3C-SiC crystal (F-43m) with 1.8×10²¹ bismuth atoms per cubic centimeter incorporated on 3.7% of its carbon sites, neutral dopants in a periodic supercell, undoped r2SCAN lattice parameters, without SOC by HSE06 on r²SCAN geometries (remark: not checked against measurements; the valence band edge is ill-defined) → calculated mean energy of the Bi p level in the gap (above the valence band edge) 0.71 eV, calculated bottom of the Bi p level in the gap (above the valence band edge) 0.57 eV, calculated top of the Bi p level in the gap (above the valence band edge) 0.81 eV, occupation of the in-gap Bi p state 100 %, share on Bi of the Bi p level in the gap 31 %